First-principles data

compound & symmetry & theory & number of electrons in occupied 5d states per La atom & barycentre of the filled part of the La 5d band referenced to the Fermi energy [eV] & number of electrons in occupied 4f states per La atom & barycentre of the filled part of the La 4f band referenced to the Fermi energy [eV] & number of electrons in occupied 4d states per Pd atom & barycentre of the filled part of the Pd 4d band referenced to the Fermi energy [eV] \\
\hline
monoclinic AuPdLa$_2$ & P2$_1$/m, No. 11 & r2SCAN meta-GGA & 2.1 & -2.11 & 0.2 & -2.17 & 9.2 & -3.20 \\